Calculated properties

| Compound | Space group | Case | Functional | Remark | Result |
|---|---|---|---|---|---|
| monoclinic Cs₃KAg₂SbAs | Pm, #6 | - | DFT (r2SCAN) | - | B0 17 GPa |
| Sb2AsS2 | C2/m | Nb substituting for Sb (3-fold site), 1 in 12 | r²SCAN+rVV10 | - | calculated occupied-unoccupied gap 0.000 eV |
| M-YTaO₄ | - | Ba_Ta defect, 1 in 4 | MS1 | - | total magnetization of the cell 3.001 Bohr magnetons; maximum spin magnetic moment on a single atom 0.504 Bohr magnetons |
| tetragonal Mg₂PdGa₈ intermetallic | P4/mmm, #123 | V_Ga⁰ defect (site 2 of 3), 33-atom cell, from the pure elements | hybrid DFT (HSE06) | doubtful: it includes the strain energy of another functional's geometry | E_f 0.56 eV |